1. Cr$_3$Ga (#223), gallium-site mercury, 12.5% Hg doping: DFT-PBEsol density of states within about 0.4 eV of the Fermi level 0.711 states/eV per atom
2. GeSiN2O (Cm), neutral Si vacancy, 30-atom cell: DFT-PBE mean outward shift of the defect site's first shell of neighbours 0.123 Å, largest shift of a host atom 0.360 Å
3. Ca$_3$MnO$_4$ (#12), (0 1 0) surface plane, slab thickness = 6.6 Å: PBE+U (remark: doubtful: it includes the strain energy of another functional's geometry) surface energy 1.6 J/m2
4. Cd$_2$F$_6$Hg (#71), (1 0 0) surface plane, slab thickness = 7.7 Å: HSE06@PBE ionization potential 8.9 eV
5. indium monotelluride (#140), neutral indium vacancy (4-fold site), 32-site supercell: DFT-PBEsol mean outward shift of the defect site's first shell of neighbours 0.128 Å, largest shift of a host atom 0.475 Å
6. O$_6$Pb$_2$SnTi (#225): DFT (LDA) shear modulus (Hill average) 66.61 GPa, Young's modulus (Hill average) 179.2 GPa, elastic constant C11 329.0 GPa, elastic constant C12 123.9 GPa, elastic constant C44 49.56 GPa, highest zone-centre vibration of the computed cell 828.3 cm⁻¹
7. β-PtI2 (P21/c), (001) surface, 13.4 Å film: DFT-PBEsol mean distance to the nearest neighbour 2.597 Å, distance between the film's outermost nuclei 13.41 Å, shortest distance between two atoms 2.579 Å
8. BST50 (#107): SevenNet-0 (machine-learned potential) (remark: doubtful: the cell and its end members may not have kept one structure) energy of mixing from BaTiO3 and SrTiO3 in the P4mm structure 9.230 meV/atom
9. Al$_3$HfNi$_3$Zr$_2$ (#38), (0 1 0) surface plane, slab thickness = 17.7 Å: DFT-PBEsol mean distance to the nearest neighbour 2.533 Å, distance between the film's outermost nuclei 16.37 Å, shortest distance between two atoms 2.418 Å
10. Mg$_4$O$_8$SiSn (#216): DFT-PBEsol (remark: doubtful) hole mass (harmonic mean over directions) 3.605 m_e
11. Rb2KCsI2Br2 (I-4m2): MS2 (remark: doubtful) hole mass (harmonic mean over directions) 1.289 m_e
12. CNNbZr (#123), neutral carbon vacancy, 32-atom supercell, referenced to the pure elements: SevenNet-0 (machine-learned potential) formation energy 1.2 eV
13. Ge2TeSe, sheet: PET-MAD-S 1.6 (machine-learned potential) (remark: doubtful: it relaxed to a cell whose proportions differ from the given one's by over 8%) energy of mixing from GeSe and GeTe as such sheets 10.36 meV/atom
14. galena (PbS) (Fm-3m), (110) surface, 18.8 Å film: DFT-PBEsol electron affinity 4.2 eV [experiment: PbS (Fm-3m): electron affinity 4.6 eV (300 K)]
15. chalcopyrite zinc silicon phosphide (#122), (1 1 0) surface plane, slab thickness = 9.6 Å: DFT-PBE calculated smallest direct gap 1.144 eV [experiment: bulk ZnSiP2 (chalcopyrite, I-42d): smallest direct gap 2.98 eV (A transition, pseudodirect material)]
16. magnesium silicide (#225), (1 1 0) surface plane, slab thickness = 8.9 Å: SCAN ionization potential 4.0 eV
17. GeN$_4$Si$_2$ (#11), (0 1 0) surface plane, slab thickness = 7.5 Å: DFT-HSE06 calculated smallest direct gap 2.062 eV
18. Cd$_6$HgSe$_2$Te$_8$Zn$_3$ (#5): DFT-r2SCAN density 5.860 g/cm³, mean distance to the nearest neighbour 2.692 Å, lattice constant a 6.341 Å, lattice constant b 31.73 Å, lattice constant c 6.337 Å, β of the conventional cell 90.00 °
19. AlAsInP (#31): PET-MAD-S 1.6+D3(BJ) (machine-learned potential) highest zone-centre vibration of the computed cell 421.0 cm⁻¹
20. Al$_4$OsRu (#12), (1 1 0) surface plane, slab thickness = 11.8 Å: DFT-PBE work function 4.4 eV
21. hexagonal lanthana, neutral lanthanum vacancy, 30-atom supercell at +2% (0001) epitaxial strain: DFT-PBE largest spin moment on one atom 0.270 μB
22. ZrPtSi2 (Pmc21): PET-OMat-S (machine-learned potential) (remark: doubtful: it relaxed to a cell whose proportions differ from the given one's by over 8%) formation energy -0.6 eV/atom
23. 6H-silicon carbide (#186), silicon-site phosphorus (site 1 of 3), substitution level 1/24: PW91 (remark: doubtful) net spin moment of the cell 0.250 μB, largest spin moment on one atom 0.013 μB
24. orthorhombic calcium chloride (#58), chlorine-site sulfur, 25% S doping: HSE06@PBE calculated widest gap near the Fermi level 3.456 eV, calculated gap between filled and empty levels 1.794 eV, net spin moment of the cell 1 μB, largest spin moment on one atom 0.435 μB [experiment: undoped CaCl2 (Pnnm): band gap 10.5 eV (single crystal, XPS and quantum yield)]